Compound	Space group	Theory	Energy of formation [eV per atom]
Sc7Mg3Zr2Si8	P2/m, no. 10	r²SCAN	-0.73
RbSnAs	P6_3mc, no. 186	r2SCAN+rVV10	-0.49